Computed values

* Bi2CaS2O2 [Cm, monoclinic]: DFT-PBEsol volume per atom 22.8 Å³/atom